According to r²SCAN+rVV10, Sn adatom on free-standing N-doped monovacancy graphene, with the 3 atoms around the C vacancy replaced by N (transition-state structure for through-plane migration across the sheet) has an E<sub>def</sub> of the sheet of 5.67 eV. At the r²SCAN+rVV10 level, single Ir atom on suspended single-layer InSe with one V_Se in the top face (transition-state structure for through-plane migration across the sheet) shows an E<sub>def</sub> of the sheet of 1.33 eV. At the r²SCAN+rVV10 level, K adatom on a free-standing 1T-TiS<sub>2</sub> monolayer containing a single top-layer S vacancy (transition-state structure for through-plane migration across the sheet) shows an E<sub>def</sub> of the sheet of 4.27 eV. At the r²SCAN+rVV10 level, a single Sb adatom on freestanding 1H-MoS<sub>2</sub> monolayer with a vertical O_S + O_S substitutional pair (transition-state structure for through-plane migration across the sheet) (remark: the saddle is unconfirmed) shows an E<sub>def</sub> of the sheet of 7.89 eV. At the r²SCAN+rVV10 level, Cs adatom on a free-standing 1H-WS<sub>2</sub> monolayer with a V_S2 column vacancy (top and bottom S of the same column missing) (transition-state structure for through-plane migration across the sheet) shows an E<sub>def</sub> of the sheet of 7.47 eV. According to r²SCAN+rVV10, single Sn atom on defective monolayer h-BN (divacancy, free-standing) (transition-state structure for through-plane migration across the sheet) has an E<sub>def</sub> of the sheet of 2.71 eV. According to r²SCAN+rVV10, lone Pb atom on a substrate-free pristine 1T-HfS<sub>2</sub> single layer (transition-state structure for through-plane migration across the sheet) has an E<sub>def</sub> of the sheet of 4.65 eV. According to r²SCAN+rVV10, single Ni atom on freestanding pristine monolayer 1H-MoSe<sub>2</sub> (transition-state structure for through-plane migration across the sheet) has an E<sub>def</sub> of the sheet of 2.28 eV. At the r²SCAN+rVV10 level, one Ca atom on free-standing monolayer 1H-WS2 with one S vacancy in the upper face (at the transition state for passing through) shows an E<sub>def</sub> of the sheet of 7.68 eV. According to r²SCAN+rVV10, one Nb atom on free-standing graphene with a four-atom hole (one C and its three neighbours) whose 6 rim atoms each carry one H (at the transition state for passing through) has an E<sub>def</sub> of the sheet of 1.50 eV. At the r²SCAN+rVV10 level, a single Pd adatom on free-standing pristine monolayer 1H-MoS<sub>2</sub> under 6% biaxial tensile strain (transition-state structure for through-plane migration across the sheet) shows an E<sub>def</sub> of the sheet of 4.46 eV. According to r²SCAN+rVV10, single Ga atom on suspended single-layer GaSe with one V_Se in the top face (transition-state structure for through-plane migration across the sheet) has an E<sub>def</sub> of the sheet of 3.09 eV. At the rev-vdW-DF2 level, single Ni atom on free-standing monolayer 1H-TaS<sub>2</sub> with one S of the top layer substituted by O (transition-state structure for through-plane migration across the sheet) shows an E<sub>def</sub> of the sheet of 3.51 eV. At the r²SCAN+rVV10 level, single Pt atom on free-standing monolayer 1H-WSe<sub>2</sub> with one Se of the top layer substituted by O (transition-state structure for through-plane migration across the sheet) shows an E<sub>def</sub> of the sheet of 5.86 eV. According to r²SCAN+rVV10, single Ti atom on freestanding 1H-WSe<sub>2</sub> monolayer with one Se vacancy in the top Se layer (transition-state structure for through-plane migration across the sheet) has an E<sub>def</sub> of the sheet of 5.75 eV. At the r²SCAN+rVV10 level, one Li atom on free-standing monolayer 1H-MoS2 with one S vacancy in the upper face (at the transition state for passing through) shows an E<sub>def</sub> of the sheet of 2.75 eV. According to r²SCAN+rVV10, one Zn atom on free-standing pristine monolayer GaSe (at the transition state for passing through) has an E<sub>def</sub> of the sheet of 1.92 eV. At the r²SCAN+rVV10 level, single Ga atom on freestanding pristine monolayer 1H-MoSe<sub>2</sub> (transition-state structure for through-plane migration across the sheet) shows an E<sub>def</sub> of the sheet of 5.43 eV. At the r²SCAN+rVV10 level, single Fe atom on free-standing monolayer 1H-MoTe<sub>2</sub> with one Te of the top layer substituted by O (transition-state structure for through-plane migration across the sheet) shows an E<sub>def</sub> of the sheet of 3.31 eV. At the r²SCAN+rVV10 level, one Re atom on free-standing pristine monolayer 1H-WS2 (at the transition state for passing through) shows an E<sub>def</sub> of the sheet of 8.14 eV. According to r²SCAN+rVV10, Sc adatom on freestanding N-doped divacancy graphene with 4 N atoms substituted at the vacancy edge (transition-state structure for through-plane migration across the sheet) has an E<sub>def</sub> of the sheet of 1.05 eV. At the r²SCAN+rVV10 level, one vanadium atom on free-standing graphene with a six-atom hole (one ring) whose 6 rim atoms each carry one hydrogen atom (transition-state structure for through-plane migration across the sheet) shows an E<sub>def</sub> of the sheet of 6.14 eV. At the r²SCAN+rVV10 level, one Sr atom on an ideal, vacancy-free hexagonal bilayer SiO<sub>2</sub> film (free-standing) (transition-state structure for through-plane migration across the sheet) shows an E<sub>def</sub> of the sheet of 0.64 eV. According to r²SCAN+rVV10, one In atom on free-standing pristine monolayer 1T-PtSe2 (at the transition state for passing through) has an E<sub>def</sub> of the sheet of 5.29 eV.